First-principles data

transition-state theory on r2SCAN+rVV10 predicts that one He atom in vitreous Nb₂O₅ (passing through a ring of 7 Nb and 7 O at one periodic cell's bottleneck, centred 1.98 Å from the nearest atom of the undisturbed structure, closest contact 2.12 Å between He of the gas and O of the glass) (remark: not checked against measurements; a learned potential made the glass; uncertain by an order of magnitude or more; a real film may be far more permeable) has a log10 permeability coefficient (mol m⁻¹ s⁻¹ Pa⁻¹) for that cell at 25 °C, dilute gas of -26.2, a log10 permeability coefficient (mol m⁻¹ s⁻¹ Pa⁻¹) for that cell at 200 °C, dilute gas of -21.5 and a log10 permeability coefficient (mol m⁻¹ s⁻¹ Pa⁻¹) for that cell at 400 °C, dilute gas of -19.1. transition-state theory on r2SCAN on r2SCAN+rVV10 geometries predicts that one H2O molecule in vitreous TiO₂ (remark: not checked against measurements; a learned potential made the glass; may hold only below about 10^1 Pa; for the intact gas, which may also react with the glass; uncertain by an order of magnitude or more; a real film may be far more permeable; in some cells the gas reacts beyond the saddle, or a lower path may be missing, or the gas only turns or shifts at the saddle) has a log10 of the permeation coefficient in mol/(m·s·Pa) (low-pressure limit, 25 °C, median of 5 cells) of -46.0. transition-state theory on r2SCAN+rVV10 gives one Kr atom in amorphous silicon oxycarbide with 9% C and no H (modelled as Si42C10O64) (remark: not checked against measurements; the glass is a bond-switching model; uncertain by an order of magnitude or more; a real film may be far more permeable) a log10 of the permeation coefficient in mol/(m·s·Pa) (low-pressure limit, 200 °C, median of 5 cells) of -29.0, a log10 of the permeation coefficient in mol/(m·s·Pa) (low-pressure limit, 400 °C, median of 5 cells) of -24.6 and a log10 of the permeation coefficient in mol/(m·s·Pa) (low-pressure limit, 900 °C, median of 5 cells) of -20.2. transition-state theory on r2SCAN+rVV10 predicts that one Cl2 molecule in OSG network (SiCOH) of composition Si₂₇C₁₈O₄₅H₅₄ with 1.5 silicon atoms per CH3 group (one amorphous cell, at the diffusion path's bottleneck, nearest atom 1.74 Å from its center in the gas-free matrix, minimum penetrant–matrix distance Cl–H 2.47 Å) (remark: not checked against measurements; the glass is a bond-switching model; may hold only below about 10^5 Pa; for the intact gas, which may also react with the glass; what the saddle joins is unconfirmed; a lower path may be missing; the top is approximate, as no saddle converged; uncertain by an order of magnitude or more; a real film may be far more permeable) has a log10 permeability coefficient (mol m⁻¹ s⁻¹ Pa⁻¹) for that cell at 25 °C, dilute gas of -21.8.